First-principles data

At the r²SCAN level, the (001) surface of Pd2AgAl [P4/mmm] shows a surface energy of 1.2 J/m2.
According to HSE, CuAl3As2Se2 [P-4m2] has a calculated least direct gap of 2.02 eV.